First-principles data

Task: estimate the ωB97X-D3(BJ) result for gas-phase Sb(N(CH3)2)3 + HI → Sb(N(CH3)2)2I + HN(CH3)2.
Answer: Sb–N interatomic distance for the bond that reacts in the first reactant 2.01 Å, Sb-N Mayer BO (reacting bond, reactant 1) 0.89, Sb Hirshfeld charge (first reactant) 0.45 e, length of the reacting H–I bond in the second reactant 1.61 Å and Mayer's bond order for the reacting hydrogen-iodine bond in the second-listed reactant 0.99

Task: estimate the r2SCAN+rVV10 result for a 4-atom Pt cluster on W(110), with half a layer of O in threefold hollows (2×1) (lowest flat-lying form).
Answer: minimum Pt-Pt interatomic distance in the cluster 2.43 Å, shortest distance to a surface O atom 2.32 Å, net atomic charge summed over the cluster, Bader method -1.30 e, cluster net spin magnetic moment from Hirshfeld analysis 0.0 Bohr magnetons and E_adh (vs. isolated cluster at its as-adsorbed geometry, positive if bound) 12.54 eV

Q: What does r2SCAN with semicore states give for an O atom (bonded to 3 Ga at 1.88 to 1.92 Å) in amorphous Ga-Zn oxide (Ga:Zn = 2:1) (defect-free, quenched sample 6) (remark: such values missed their lab check; a learned potential made the glass)?
A: The ¹⁷O quadrupolar coupling constant C_Q is 6.10 MHz.

Q: What does transition-state theory on HSE06-D3(BJ)//r2SCAN+rVV10 with a CCSD(T) cluster correction give for the etch step (*O)2SiF(OH) + HF(g) + H2O(g) → (*O)2SiF2 + H2O(g) + H2O(g) (HF replacing OH, with H2O as the proton's relay) on α-quartz SiO2(0001) with 9.7 geminal silanols per nm² (1.44 nm² cell) (remark: r2SCAN+rVV10 missed its lab check on barriers)?
A: The common logarithm of the rate coefficient in s⁻¹ for crossing the barrier from the adsorbed state at 25 °C is -5.1, the common logarithm of the rate coefficient in s⁻¹ for crossing the barrier from the adsorbed state at 250 °C is 2.4 and the common logarithm of the rate coefficient in s⁻¹ for crossing the barrier from the adsorbed state at 600 °C is 6.4.

Q: What does optB86b-vdW on r2SCAN geometries give for Be dissolved in gold (Au) (Fm-3m, cubic) (remark: the same calculation in r2SCAN missed its lab check on differences between solutes)?
A: The equilibrium activation energy for diffusion by the vacancy mechanism, relative to its most stable site is 0.63 eV.

Task: estimate the r2SCAN result for substitutional P on the Te site next to a H interstitial defect (P_Te–H_i) in cadmium(II) telluride (CdTe) (charge 0) (remark: such values missed their lab check, which had only other elements).
Answer: mean initial-state Cd 3d binding energy shift of 3 atoms at 2.8 Å from the defect centre, relative to the pristine crystal -0.17 eV, Cd 3d binding energy shift relative to defect-free bulk in the initial-state approximation (single atom 3.1 Å from the defect centre) 0.41 eV, mean initial-state Te 3d binding energy shift of 3 atoms at 4.4 Å from the defect centre, relative to the pristine crystal 0.15 eV, mean initial-state Te 3d binding energy shift of 4 atoms at 4.6 Å from the defect centre, relative to the pristine crystal -0.03 eV and mean initial-state Te 3d binding energy shift of 3 atoms at 4.9 Å from the defect centre, relative to the pristine crystal -0.09 eV

Task: estimate the r2SCAN+rVV10 on r2SCAN geometries result for nickel interstitial in amorphous GeO2 (charge +3, Fermi level at mid-gap, mean over cells' lowest sites) (remark: not checked against measurements; a learned potential made the glass; charge or spin leaves the guest in some cells; an electronic state is unsure).
Answer: incorporation energy with respect to bulk Ni 2.94 eV and E_sol vs. isolated Ni atom -1.91 eV

Task: estimate the DD-PBE0 on HSE06 geometries result for an oxygen–yttrium divacancy (v_O–v_Y) in cubic yttrium sesquioxide (Ia-3, cubic) (charge -2, spin 1/2, on the Y site with 6 O at a mean 2.28 Å, about C1 symmetry, nucleus: Y with 5 O at 2.20 to 2.35 Å, with the most spin) (remark: hardly checked against measurements for such a metal; the orbital term is left out, and may be large; the isotropic part lacks core polarization).
Answer: ⁸⁹Y Fermi contact coupling a_iso -98.0 MHz and Y-89 axial HFCC b (A∥ = a_iso + 2b) -5.41 MHz

Task: estimate the ωB97M-V//ωB97X-D3(BJ) result for the gas-phase reaction Ta(CH3)3Cl2 + HBr → Ta(CH3)2BrCl2 + CH4 (remark: this method missed its lab check on transition metals' reaction enthalpies).
Answer: enthalpy of reaction at 298 K -149.5 kJ mol⁻¹, ΔG_rxn (100 °C, 1 bar) -146.6 kJ mol⁻¹, ΔG_rxn (200 °C, 1 bar) -145.8 kJ mol⁻¹, ΔG_rxn (300 °C, 1 bar) -144.9 kJ mol⁻¹ and ΔG_rxn (400 °C, 1 bar) -143.8 kJ mol⁻¹

Q: What does PW6B95-D3(BJ)//ωB97X-D3(BJ) give for the pre-abstraction complex for Al(CH3)2Cl + CF3 → Al(CH2)(CH3)Cl + CHF3 (gas phase) (doublet) (remark: not checked against measurements)?
A: The relative enthalpy ΔH at 298 K (isolated reactants taken as zero) is -14.2 kJ mol⁻¹.

Q: What does TASK on r2SCAN geometries give for P-4m2 GaAlAs2 with 6.8×10²⁰ Se atoms/cm³ occupying 3.12% of the As positions (ordered alloy, periodic array of neutral dopants, at the undoped r2SCAN lattice, no spin-orbit coupling) (remark: the same calculation in HSE06 missed its lab check)?
A: The optical effective mass of the undoped host in the rigid-band approximation at the same electron concentration is 0.337 m_0 and the unscreened plasmon energy of the undoped host at matched electron density in the rigid-band approximation (RBA) is 1.67 eV.

Q: What does HSE06 (partly with r2SCAN force constants) + T-matrix give for substitutional Pt on the Mg site (Pt_Mg) in magnesium monoxide (MgO) (charge +2) (remark: not checked against measurements; the defect's scattering is probably a little low; a charged defect's resonance can depend on the cell's size)?
A: The lowest resonance frequency of phonon scattering from scattering phase shifts, sharp and broad resonances alike is 4.6 THz.

Q: What does PBEsol on r2SCAN geometries give for vacancy-mediated migration of Hf in moly disilicide (MoSi2) (I4/mmm, tetragonal) (on Mo's site, paired with a vacancy of Mo) (remark: not checked against measurements; an upper bound; activation energies built on it missed their lab check)?
A: The migration barrier within the (001) plane is 6.01 eV, the Em (3D), upper bound is 8.90 eV and the E_saddle,max (solute hops) − E_min (solute–vacancy pair) is 4.11 eV.

Task: estimate the optB86b-vdW on r2SCAN geometries result for vacancy-mediated migration of Ca in hafnium(III) nitride (HfN) (Fm-3m, cubic) (on Hf's site, paired with a vacancy of Hf, rich limits set by the pure elements or spontaneous vacancies, ignoring other compounds) (remark: the same calculation in r2SCAN missed its lab check; diffusion in real samples may be far faster).
Answer: Q with thermal equilibrium vacancies (Hf-rich limit) 6.42 eV and Q with thermal equilibrium vacancies (N-rich limit) 4.76 eV

Q: What does optB86b-vdW on r2SCAN geometries give for vacancy-mediated migration of Zn in Al3Ni2 (P-3m1, trigonal) (on Al's site, paired with a vacancy of Al) (remark: the same calculation in r2SCAN missed its lab check; an upper bound)?
A: The Q at fixed vacancy concentration is 0.62 eV.

Task: estimate the r2SCAN molecular dynamics result for the recoil ejection of AlBr from the surface of Br-modified Al(110) (2.2 Br nm⁻² added to the bare surface) (kick along the outward normal to the group AlBr as a whole, which has 7 Al-Al bonds to the surface and whose Al lies 2.31 Å below the highest atom, 0.90 nm² cell at 0 K, one trajectory after a recoil of 2.786 eV).
Answer: peak restoring force on the AlBr group 1.32 eV/Å, AlBr rise at max. force 1.04 Å, angle of departure from the surface normal as the recoiling AlBr comes clear 13 degrees, surface-parallel component of the AlBr translational energy at escape 0.01 eV, KE_rot + KE_vib of AlBr as it clears the surface 0.03 eV and Ek(slab) when the AlBr gets clear of the surface 0.15 eV

Q: What does binary-encounter-Bethe (BEB) theory on Hartree-Fock orbitals with an ωB97M-V threshold give for gaseous AlH3(NH3) (name: amminetrihydridoaluminium) (remark: this method missed its lab check)?
A: The peak total electron-impact ionisation cross-section is 7.76 Å².

Q: What does r2SCAN give for Ar at the [001] Σ13 (510) symmetric tilt grain boundary in bcc Mo (substituting on the most compressed Mo site, one solute atom per 0.76 nm²) (remark: this method missed its lab check)?
A: The energy of the segregated solute minus that of the solute on a substitutional site in bulk Mo is -0.46 eV.

Task: estimate the RPBE//rev-vdW-DF2 result for the reaction Co(CO)3(NO)* → Co(CO)2(NO)* + CO* on Si-terminated CoSi2(111) precovered with 8.1 H per nm² (1.12 nm² cell) (remark: counts from the reactant's rearranged layer; the top may be too high, as its layer is in a higher form than the reactant's; the clean surface's value is doubtful).
Answer: transition-state energy relative to that on the clean surface, both referenced to the gas phase 0.27 eV

Task: estimate the r2SCAN+rVV10 result for the etch step (*Ge)2Ge(OH)2 + H2O(g) + NH3(g) → (*Ge)Ge(OH)3 + *GeH + NH3(g) (H2O breaking the Ge-Ge back bond, with NH3 as the proton's relay; once the site has reacted with 1 H2O) on (111)-oriented germanium in which every top surface atom carries one H atom (1.25 nm² cell).
Answer: shift in the out-of-plane dipole per cell relative to the pre-step surface (positive toward vacuum, after reaction and loss of any volatile product) 0.06 e Å

Q: What does LAK with a full core hole on r2SCAN geometries give for an O atom (neighbours Zn at 1.89 Å (which has 4 O), Zn at 1.97 Å (4 O), Zn at 1.98 Å (4 O), Zn at 2.05 Å (4 O)) in amorphous In-Zn-O with In:Zn = 1:5 (defect-free, quenched sample 5, 1 eV broadening, energy scale calibrated to ZnO's measured peak) (remark: not checked against measurements; a learned potential made the glass)?
A: The O K-edge XANES peak height (absolute cross section, peak 1 of 2) is 1.11 Mb and the cross section at the 2nd of 2 maxima in the O K-edge NEXAFS is 0.48 Mb.

Q: What does LAK on r2SCAN geometries give for an O atom (bonded to 4 Ga at 1.83 to 2.10 Å) in amorphous In-Ga-O with In:Ga = 1:2 (defect-free, quenched sample 8) (remark: such values missed their lab check; a learned potential made the glass)?
A: The ¹⁷O quadrupolar coupling constant C_Q is -2.73 MHz.

Task: estimate the PBEsol (partly with r2SCAN force constants) + T-matrix result for a vacancy on In's site in zinc-blende InP (F-43m) (charge -3) (remark: not checked against measurements; the defect's scattering is probably a little low; a charged defect's resonance can depend on the cell's size; the change in the bonds probably reaches beyond the atoms calculated; from a small supercell, whose images affect the defect strongly; a lower structure may have been missed; this charge state may not be the stable one).
Answer: lowest resonance frequency of phonon scattering from scattering phase shifts, sharp and broad resonances alike 2.8 THz

Q: What does RPBE//rev-vdW-DF2 give for CH2CCHCO adsorbed on Al/Ru-terminated RuAl(110) (remark: the same calculation in rev-vdW-DF2 missed its lab check)?
A: The ΔEf (vs. CH4(g), H2O(g), H2(g)) is 5.96 eV.